Calculated properties

formula	symmetry	method	result
Fe3CoPt6	P21/m	r2SCAN	nearest neighbours (Co–Pt) 2.59 Å; nearest neighbours (Fe–Pt) 2.61 Å; nearest neighbours (Pt–Pt) 2.71 Å
monoclinic BiSb$_{11}$	No. 8	r2SCAN+rVV10	nearest neighbours (Sb–Sb) 2.91 Å; nearest neighbours (Bi–Sb) 3.00 Å
tetragonal IrOCl$_3$	No. 136	r2SCAN+rVV10	nearest neighbours (Ir–O) 1.83 Å; nearest neighbours (Ir–Cl) 2.29 Å
MnCr(PO4)2	P1	r2SCAN+U	nearest neighbours (P–O) 1.49 Å; nearest neighbours (Mn–O) 1.85 Å; nearest neighbours (Cr–O) 1.89 Å
trigonal Al$_3$Ir$_2$	No. 164	r2SCAN	nearest neighbours (Ir–Al) 2.49 Å
monoclinic MnWP$_2$O$_8$	No. 11	r2SCAN+U	nearest neighbours (P–O) 1.49 Å; nearest neighbours (W–O) 2.01 Å; nearest neighbours (Mn–O) 2.03 Å
tetragonal InZrRu$_2$	No. 123	r2SCAN	nearest neighbours (Ru–In) 2.79 Å; nearest neighbours (Ru–Zr) 2.79 Å
cubic SnIrNiZr	No. 216	r2SCAN	nearest neighbours (Ni–Sn) 2.78 Å; nearest neighbours (Zr–Ir) 2.78 Å; nearest neighbours (Zr–Ni) 2.78 Å
orthorhombic V$_2$MnRb$_2$O$_6$Cl$_2$	No. 45	r2SCAN+U	nearest neighbours (V–O) 1.62 Å; nearest neighbours (Mn–O) 2.05 Å; nearest neighbours (Mn–Cl) 2.55 Å; nearest neighbours (Rb–O) 2.92 Å
Nb4ZnInC2	P-6m2	r2SCAN	nearest neighbours (Nb–C) 2.17 Å; nearest neighbours (Nb–Zn) 2.85 Å; nearest neighbours (Nb–In) 3.04 Å
CaMg4Sn5	P4/mmm	r2SCAN	nearest neighbours (Mg–Sn) 3.12 Å; nearest neighbours (Ca–Sn) 3.38 Å
monoclinic TcCs$_2$F$_7$	No. 15	r2SCAN	nearest neighbours (Tc–F) 1.92 Å; nearest neighbours (Cs–F) 2.90 Å
Sc3Ir2Ga4	C2/m	r2SCAN	nearest neighbours (Ir–Ga) 2.51 Å; nearest neighbours (Sc–Ga) 2.82 Å
CaMo(BO3)2	C2/c	r2SCAN+U	nearest neighbours (B–O) 1.36 Å; nearest neighbours (Mo–O) 2.00 Å; nearest neighbours (Ca–O) 2.33 Å
monoclinic Ga$_2$Pd$_4$La$_2$Ca	No. 12	r2SCAN	nearest neighbours (Pd–Ga) 2.55 Å; nearest neighbours (La–Pd) 2.91 Å; nearest neighbours (Ca–Pd) 3.02 Å
V6RuGa	Pm-3	r2SCAN	nearest neighbours (V–V) 2.33 Å; nearest neighbours (V–Ru) 2.64 Å; nearest neighbours (V–Ga) 2.66 Å